Within LAK on r2SCAN geometries, a Zn atom (bonded to 4 O and 1 H; to 5 O without the defect; 1.93 Å from the defect) at an O vacancy holding one H (charge +1; as H on metal; the missing O was bonded to 2 In and 2 Zn; nearest metals Zn at 1.7 Å, Zn at 2.0 Å, In at 2.1 Å, In at 3.0 Å and In at 3.5 Å) in amorphous InGaZnO4 quenched at 270 K/ps (remark: such values missed their lab check; a learned potential made the glass) is found to have a ⁶⁷Zn quadrupole coupling C_Q (eQV_zz/h) of 25.0 MHz.
Within PBEsol, the band of the bend of GeH bonded to three Ge (24 modes per cell) on fully H-covered Ge(110) surface (one terminal H per first-layer Ge) (in-plane cell area of 1.4 nm²) is found to have an intensity-weighted band center in the harmonic approximation of 541 cm^-1.
Within RPBE//r2SCAN+rVV10, the reaction O(surface) + 2 HBr(g) → 2 Br(surface) + H2O(g) on Br-substituted m-ZrO2(-111), initially bare, with 1.5 O per nm² removed and 2 Br added for each (surface area of 1.33 nm² per cell) (remark: not checked against measurements) is found to have a mean energy of reaction for building up this coverage from zero of -1.24 eV and an average ΔE of reaction over the coverage range from 0.8 per nm² to the present coverage of -1.10 eV.
an isolated neutral Cr–I atom pair (lowest electronic state found, relative to the separated-atom limit) was studied in scalar-relativistic MP2 (remark: not checked against measurements), where its interaction energy at a separation of 0.45 Å equals 2784.1 eV, its interaction energy at a separation of 0.5 Å equals 2032.2 eV, its interaction energy at a separation of 0.6 Å equals 1101.5 eV, its interaction energy at a separation of 0.7 Å equals 645.2 eV, its interaction energy at a separation of 0.8 Å equals 405.1 eV and its interaction energy at a separation of 0.9 Å equals 264.2 eV.
B on Si's site next to a vacancy of O in alpha-quartz SiO2 (P3221) (net spin 0 μB at charge +1 and 1 μB at charge 0, in a metastable form at charge 0) was studied in HSE06 (remark: from an extrapolated curve; such values missed their lab check), where its E(q = 0, R_eq of q = +1) − E(q = 0, R_eq of q = 0) equals 3.26 eV.
A surface O atom (bonded to H and 3 Mo; 0.2 Å above the adsorbate-free surface's top heavy atom) beside reacted hexafluoroacetylacetone (enol) (split into C5HF6O2 (on Mo) and H (on O)) on Mo(110), with half a layer of O in threefold hollows (2×1) (coverage 0.89 per nm²) was studied in r2SCAN on r2SCAN+rVV10 geometries (remark: other products may be lower), where its Q_Bader of O (ground state) equals -1.28 e and its QTAIM charge of O in the presence of the core hole, including the hole's charge equals -1.03 e.
Within PBE0-D3(BJ)//ωB97X-D3(BJ), the gas-phase dissociation RuH(PF3)2 → Ru(PF3)2 + H (remark: not checked against measurements; a ground state's spin is unsure) is found to have an energy required to break the bond at T = 0 K of 2.71 eV.
Within optB88-vdW//rev-vdW-DF2, WOCl3/W(110) (remark: the same calculation in rev-vdW-DF2 missed its lab check on binding energies) is found to have a free energy of adsorption with harmonic vibrational contributions at 200 °C and 10 Pa of -3.46 eV, a free energy of adsorption with harmonic vibrational contributions at 300 °C and 10 Pa of -3.15 eV and a free energy of adsorption with harmonic vibrational contributions at 400 °C and 10 Pa of -2.85 eV.
Within r²SCAN, O vacancy decorated with 2 H atoms near the amorphous HfO2/amorphous In2O3 interface (1.3 Å from interface 1 on the amorphous In2O3 side) (remark: one site in one model; a nearby site is lower; a lower state of another sort isn't counted; a lower structure may be missing; the passivant doesn't stay bonded at the defect; not checked against measurements) is found to have a total energy gain from adding 2 free H atoms, with the Fermi level at the top of the valence band of amorphous In2O3 of 8.14 eV, an energy required to remove 2 H as free atoms, with E_F at the mid-gap of amorphous In2O3 of 7.02 eV and a passivation energy gain relative to 2 free H atoms (positive = bound), for the Fermi level at E_C in a-In2O3 of 5.89 eV.
Within ωB97M-V//ωB97X-D3(BJ), the gas-phase dissociation Ru(chd)(CO)3 → Ru(CO)3 + chd (chd: 1,3-cyclohexadiene) (remark: not checked against measurements) is found to have an energy required to break the bond at T = 0 K of 2.78 eV.
The reaction [C6H5O]* + MoCl5 → Cl* + [C6H5O]MoCl4 at a full inhibitor layer of phenol (bound by phenol + OH* → C6H5O* + H2O; 3.6 per nm²) on amorphous Al2O3 film surface with an areal OH density of 7.2/nm² (A = 1.11 nm² per cell) was studied in rev-vdW-DF2//r2SCAN+rVV10 (remark: not checked against measurements; one patch of a glass that a learned potential made; the slab has a lower form), where its E(separated products) − E(separated reactants) equals 0.54 eV.
Within rev-vdW-DF2, CH3I* → CH3* + I* on Al/Rh-terminated RhAl(110) (remark: not checked against measurements) is found to have a reaction energy relative to isolated adsorbed species, without coadsorbate interactions of -1.21 eV.
Within rev-vdW-DF2, an ordered monolayer of the thiol C12H23F3S (R-SH → RS* + H*, R = 12,12,12-trifluorododecyl, H* on a surface anion) on bare (101) surface of anatase TiO2 (surface density 3.45 molecules per nm², 2 in each cell) (remark: this kind of calculation missed its lab check; such tilts were far too large; protons moved, so the layer isn't quite the equation's product) is found to have a tail tilt ⟨θ⟩ from the surface normal of 49.5 degrees.
the reaction Ru(cyclo[C(CH(CH3)2)CHCHC(CH2)CHCH])* → Ru* + cyclo[C(CH(CH3)2)CHCHC(CH2)CHCH]* on Ru(0001) was studied in rev-vdW-DF2 (remark: this method puts whole depositions too far uphill), where its reaction energy relative to isolated adsorbed species, without coadsorbate interactions equals -0.38 eV.
Interstitial N in monoclinic HfO2 (P21/c) (charge +1, atom: O with 1 N at 1.47 Å and 3 Hf at 2.13 to 2.36 Å, 1.5 Å from the defect) was studied in r2SCAN ΔSCF (remark: such values missed their lab check), where its oxygen 1s core-electron binding energy minus its value at the same site in the defect-free lattice equals 2.39 eV, its O 1s BE shift referenced to the mean over O sites in the pristine host equals 2.15 eV, its initial-state component of the oxygen 1s XPS chemical shift, referenced to the same crystallographic site in the defect-free host equals 2.41 eV and its final-state contribution to the O 1s core-level shift relative to the same site in the perfect crystal equals -0.02 eV.
Bis(ethylcyclopentadienyl)ruthenium adsorbed on beta-Si3N4 (0001) with 6.0 OH and 6.0 NH groups per nm² (A = 1.50 nm² per cell) was studied in transition-state theory on r2SCAN+rVV10 (remark: not checked against measurements; the slab has a lower form), where its Arrhenius activation energy of molecular desorption at 250 °C equals 0.77 eV, its log10 of the pre-exponential for desorption of the adsorbed molecule without reaction, in s⁻¹, at 250 °C equals 17.8, its log10(k_des/s⁻¹) for molecular desorption at 150 °C equals 8.5, its log10(k_des/s⁻¹) for molecular desorption at 250 °C equals 10.3, its log10(k_des/s⁻¹) for molecular desorption at 350 °C equals 11.5 and its log10(k_des/s⁻¹) for molecular desorption at 450 °C equals 12.3.
Within DD-RSH-CAM, a H_{N} center in sinoite (disilicon dinitride oxide) is found to have a nearest-neighbor H-Si distance (charge state +2) of 1.66 Å, a Δr(H) from the lattice site, q = +2 of 0.36 Å, a nearest-neighbor H-Si distance (charge state 0) of 1.44 Å, a Δr(H) from the lattice site, q = 0 of 1.10 Å, a nearest-neighbor H-Si distance (charge state -2) of 1.80 Å and a Δr(H) from the lattice site, q = -2 of 1.37 Å.
the decomposition of surface-bound AlHI to surface-bound AlI and hydrogen adatom on Cu(111) was studied in r2SCAN+rVV10//rev-vdW-DF2 (remark: the same calculation in rev-vdW-DF2 missed its lab check; an adsorbate has partly split), where its barrier height from the adsorbed reactant to the transition state equals 0.30 eV.
the gas-phase dissociation ClO3F → ClO3 + F was studied in r2SCAN-D4//ωB97X-D3(BJ) (remark: not checked against measurements), where its energy required to break the bond at T = 0 K equals 2.70 eV.
Within scalar-relativistic r2SCAN, an isolated pair of neutral Zn and Te atoms (lowest electronic state found, classical scattering by the repulsive part of the potential, Te striking Zn at rest, by laboratory energy) (remark: not checked against measurements) is found to have a nuclear contribution to the stopping cross section at 295 eV of 582 eV Å², a nuclear contribution to the stopping cross section at 886 eV of 1130 eV Å², a nuclear contribution to the stopping cross section at 2952 eV of 2120 eV Å² and a nuclear contribution to the stopping cross section at 8855 eV of 3340 eV Å².
Within rev-vdW-DF2, CH3C(O)N adsorbed on Ni(111) is found to have a nearest surface Ni distance from adsorbate N of 1.88 Å, a nearest surface Ni distance from adsorbate O of 2.01 Å, a longest intra-adsorbate C-H bond length of 1.10 Å, a C–C bond distance in the adsorbate of 1.50 Å, an intramolecular C–N bond length of the adsorbed species of 1.36 Å and an intramolecular C–O bond length of the adsorbed species of 1.27 Å.
Within rev-vdW-DF2, BBB adsorbed on CsCl-type RuSi(110) with Ru/Si termination (remark: the surface itself rearranges) is found to have a q_Bader(ads) of -1.72 e, an adsorption-induced work function shift Δφ for a surface area of 0.97 nm² per adsorbate of 0.01 eV and a harmonic ν_max of the adsorbate of 1129 cm^-1.
Within r²SCAN, Ge-substituted InAs (F-43m, In-site dopant fraction 6.25%, dopant concentration 1.1×10²¹ cm⁻³) (periodic dopant array, charge state q = 0, cell fixed to the undoped r2SCAN+rVV10 lattice, no SOC) (remark: the same calculation in HSE06 missed its lab check) is found to have a calculated change in E_g on adding as many electrons to the undoped host in jellium of -0.015 eV.
Within ωB97M-V/SMD//B3LYP-D4, the aqueous oxidation of the Si-Si bond of SiH2(OH)-SiH2CH3 (a cluster model of carbon-doped silicon) by H2O2 (with 3 extra water molecules treated explicitly, 1 mol L⁻¹ etchant, oxidation via a multistep mechanism) (remark: this method missed its lab check) is found to have a ΔG‡ at 25 °C (maximum rise in G from the reactants or any prior minimum) of 114.0 kJ mol⁻¹, a lg(k/s⁻¹) per bond from Eyring theory at 25 °C and c(etchant) = 1 mol/L of -7.2 and a base-10 logarithm of the second-order rate constant per bond in L/(mol·s) from the Eyring equation at 25 °C and infinite dilution of -7.2.
Within r2SCAN+rVV10, B on N's site beside a vacancy of N in free-standing monolayer h-BN (remark: the conduction band edge is a weakly bound state; such values missed their lab check) is found to have a (0/+) charge transition level below the CBM of 4.59 eV and a (-/0) charge transition level below the CBM of 1.71 eV.
A Co_{In} center in ordered In0.125Al0.875N (Cm) (alloy with ordered site occupancies) was studied in HSE06 (remark: less sure for a partly filled d or f shell; the host's gap may be too narrow; this method missed its lab check), where its (0/+) charge transition level above the VBM equals 0.51 eV, its (0/+) charge transition level below the CBM equals 4.04 eV, its (-/0) charge transition level above the VBM equals 2.08 eV and its (-/0) charge transition level below the CBM equals 2.47 eV.
the reaction of SiH2Cl2 with HN(CH3)2 to form SiHCl2N(CH3)2 and H2 in the gas phase was studied in ωB97M-V//ωB97X-D3(BJ), where its 298 K reaction enthalpy equals -68.6 kJ mol⁻¹, its free enthalpy of reaction Δ_rG at 100 °C and 1 bar equals -54.0 kJ mol⁻¹, its free enthalpy of reaction Δ_rG at 200 °C and 1 bar equals -50.1 kJ mol⁻¹, its free enthalpy of reaction Δ_rG at 300 °C and 1 bar equals -46.5 kJ mol⁻¹ and its free enthalpy of reaction Δ_rG at 400 °C and 1 bar equals -43.0 kJ mol⁻¹.
Within ωB97M-V//ωB97X-D3(BJ), a reaction intermediate of Al(CH3)2Cl + BH3 → AlH(CH3)Cl + BH2CH3 (ligand exchange, gas phase) (singlet, both breaking and forming bonds present) (remark: not checked against measurements) is found to have a ΔH(298 K) relative to separated reactants of -118.8 kJ mol⁻¹.
Within r2SCAN-D4//ωB97X-D3(BJ), the gas-phase dissociation GaCl2(SMe) → GaCl(SMe) + Cl (remark: not checked against measurements) is found to have an energy required to break the bond at T = 0 K of 4.18 eV.
Within PBEsol ΔSCF on r2SCAN+rVV10 geometries, an N atom (bonded to 2 H, and to Ti of the surface) of intact adsorbed NH2 on bare TiN(100) (coverage 0.86 per nm²) (remark: not checked against measurements; the hole is probably overscreened in this small cell) is found to have a N 1s binding energy shift relative to N bonded to 3 H in gas-phase NH3, with the work function of the adsorbate-free surface added of -4.97 eV.
An O atom (bonded to 2 Ga and 1 Zn; 3.61 Å from the defect) at interstitial H (charge +1; as a hydroxyl; nearest metals Ga at 2.3 Å, Ga at 2.4 Å, Ga at 2.5 Å, Ga at 2.5 Å and Ga at 3.1 Å) in Ga-Zn-O in the amorphous phase (Ga:Zn at. ratio 5:1) was studied in LAK on r2SCAN geometries (remark: such values missed their lab check; a learned potential made the glass), where its ¹⁷O C_Q equals 4.56 MHz.
heavily arsenic-doped 4H-SiC (P6_3mc) with 0.781% carbon-site substitution (3.8×10²⁰ cm⁻³) (uncharged dopants in a regular array, each on a hexagonal site next to 4 silicon atoms, r2SCAN lattice as before doping, 3m symmetry at the dopant, SOC ignored) was studied in LAK on r2SCAN geometries (remark: the same calculation in HSE06 missed its lab check; another form is close in energy, and other methods may prefer it), where its rigid-band conductivity effective mass of the pure host at the same free-electron density equals 0.422 m_0 and its ħω_p (unscreened, undoped host in the RBA, equal electron density) equals 1.11 eV.